First-principles data

According to r²SCAN+rVV10, one HCl molecule on free-standing graphene with a ten-atom hole (two fused rings) whose 8 rim atoms each carry one H (at the transition state for passing through) (remark: within the noise) has an ω_harm of the guest (frozen membrane, 5th highest mode) of 89 cm^-1 and an imaginary frequency νi of the reaction-coordinate mode (fixed membrane) of 67 cm^-1.